orthorhombic SnCrZnSe4 in Imma by DFT (r2SCAN) => shortest Zn–Se distance 2.48 Å, shortest Cr–Se distance 2.55 Å, shortest Sn–Se distance 2.76 Å
Hf2Co2In in P4/mbm by DFT (r2SCAN) => DOS at E_F with SOC 0.66 per eV per atom
rhombohedral Sr2PAt in R-3m by r²SCAN+rVV10 => average electron effective mass 0.45 m₀
monoclinic C8H20Br4N2Pb in P2_1/c by r²SCAN+rVV10 => average N Bader charge -1.14 e, average H Bader charge 0.16 e, average Pb Bader charge 1.19 e, average C Bader charge 0.07 e, average Br Bader charge -0.68 e